DFT results

[r²SCAN] alpha-quartz silicon(IV) oxide (space group No. 154), Mg–F defect pair (MgSi–FO): relative energy of the most stable configuration found at 3.53 Å separation (q = -1, closest pair set to zero) = 2.16 eV, relative energy of the most stable configuration found at 3.62 Å separation (q = -1, closest pair set to zero) = 2.60 eV
[HSE06] LuV0.75Cr0.25O3 (space group Pnma), random alloy: calculated energy band gap = 2.5 eV
[HSE06] bixbyite diindium trioxide (space group No. 206), vacancy–W defect pair (VIn–WIn) (remark: the host may rearrange around W_In–v_In(+3)): metastable (3+/2+) charge transition level above the VBM = 1.41 eV, metastable (3+/2+) charge transition level below the CBM = 1.19 eV
[r²SCAN] hexagonal Sc5Ge3 (space group No. 193), dilute Si impurity (remark: it replaces Ge; with a chemical potential of -2.45 eV for the replaced atom): heat of solution ΔH_sol from the pure element = -2.16 eV
[HSE06] o-hafnium(IV) oxide (space group No. 29), Sr–Si defect pair (SrHf–SiHf) (remark: some electrons of Si_Hf–Sr_Hf(-4) may be the host's own; shallow levels aren't counted): most negative thermodynamically stable charge state = -4 e
[r²SCAN+rVV10] trigonal PaLi2Br6 (space group No. 162): E_exf per unit area = 11.3 meV/Å², exfoliation energy per atom = 51 meV/atom, ionization potential (IP) of the isolated layer = 5.41 eV, electron affinity (EA) of a single layer = 4.14 eV
[HSE06] Hf0.25Ti0.75O2 (space group No. 61), random solid solution: E_c(k ≈ (0.32, 0.04, 0)) − E_VBM = 4.28 eV
[r²SCAN with HSE06 band edges] B-type Sc2O3 (space group C2/m), Zr on Sc's site, site 4i at 0.14 0 0.49, in the growth that favours it most (remark: further charges may be stable): formation energy at the VBM for charge state +1 = -4.08 eV, formation energy at the VBM for charge state 0 = 0.48 eV, formation energy at the VBM for charge state -1 = 6.22 eV
[r²SCAN] rhombohedral Al3Gd (space group No. 166), (10-11) slab, terminated by a half layer of GdAl, with Gd beneath: displacement of surface gadolinium atoms away from the middle of the slab = -0.07 Å, displacement of surface aluminum atoms away from the middle of the slab = -0.42 Å
[HSE06] tetragonal CdBeSi2P4 (space group No. 82), Al at the Be position (AlBe): (1+/0) charge transition level above the VBM = 2.02 eV, donor ionization energy (1+/0) = 0.04 eV
[r²SCAN+rVV10] monoclinic ReOF4 (rhenium oxide tetrafluoride) (space group No. 15), (100) slab, terminated by 2 F, with OF beneath, from the bulk band edges: EA = 5.6 eV
[DD-RSH-CAM] Mg2TaN3 (space group C2/m), W on Ta's site (remark: further charges may be stable): (1+/0) charge transition level above the VBM = 1.73 eV, donor ionization energy (1+/0) = 0.67 eV, acceptor ionization energy (0/1−) = 2.20 eV, (0/1−) charge transition level below the CBM = 0.20 eV